First-principles data

## Li$_{2}$N$_{3}$ScZr [R3m]
r2SCAN results
volume: 10.5 Å³ per atom

## NaLaGeSe4 [Ama2]
r²SCAN with spin-orbit coupling results
spin splitting at the valence edge in r2SCAN: 6 meV
Rashba coefficient of the valence edge in r2SCAN: 0.15 eV Å
share of the valence edge's spins on one axis in r2SCAN: 100 %
overall share of the valence edge's spins on one axis in r2SCAN: 100 %
spin splitting at the conduction edge in r2SCAN: 0.000 meV